Simulation summary

formula & symmetry & case & expt. & functional & remark & γ_surf [J/m^2] \\
\hline
rutile (TiO2) & - & (100) face, 9.3-Å-thick slab & TiO2 (rutile, P42/mnm): mean surface energy = 2.2 J/m² (surface enthalpy) & WC & - & 0.88 \\
(001) CoB surface & Pnma & 5.9-Å-thick slab & - & PET-OMat-S (machine-learned potential) & - & 2.85 \\
(100) HfNi2Si2 surface & I4/mmm & 3.7-Å-thick slab & - & PET-OMAD-S (machine-learned potential) & - & 2.17 \\
Si2CGe & R3m & (11-20) surface, 6.6 Å film & - & DFT (PBE) & doubtful: it includes the strain energy of another functional's geometry & 0.47 \\
(001) cubic PdSe2 surface & - & 9.3-Å-thick slab & - & SevenNet-l3i5 (machine-learned potential) & - & 0.04 \\
Al6As4SbP & Cm & (010) surface, 12.3 Å film & - & PBEsol+D3(BJ) & doubtful: it includes the strain energy of another functional's geometry & 1.05 \\
(100) Zr2Au surface & I4/mmm & 8.3-Å-thick slab & - & rev-vdW-DF2 & doubtful: it includes the strain energy of another functional's geometry & 1.98 \\
(001) B20 RuSi surface & - & 7.0-Å-thick slab & - & DFT-LDA & - & 2.55 \\
Fe2GeSi & P21 & (001) surface, 13.8 Å film & - & SevenNet-0 (machine-learned potential) & - & 1.63 \\
AgInTe2 & R3m & (11-20) surface, 9.3 Å film & - & DFT (PBEsol) & doubtful: it includes the strain energy of another functional's geometry & 0.25 \\
(010) ordered Hf0.5Zr0.5O2 surface & P2_1/m & 5.4-Å-thick slab & - & CHGNet 0.3.0+D3(BJ) (machine-learned potential) & - & 1.65 \\
(11-20) MgSnN2 surface & R3m & 6.8-Å-thick slab & - & PBE+D3(BJ) & doubtful: it includes the strain energy of another functional's geometry & 1.62 \\
(010) TiNbO4 surface & Cmmm & 3.4-Å-thick slab & - & DFT (PBE) & - & 0.92 \\
(100) Cu3BrI2 surface & Imm2 & 4.2-Å-thick slab & - & PET-OMAD-S (machine-learned potential) & - & 0.15 \\
(110) LiZn surface & Pm-3m & 4.3-Å-thick slab & - & DFT (PBEsol) & - & 0.64 \\
(010) orthorhombic ZnSb surface & - & 3.8-Å-thick slab & - & WC & doubtful: it includes the strain energy of another functional's geometry & 0.46 \\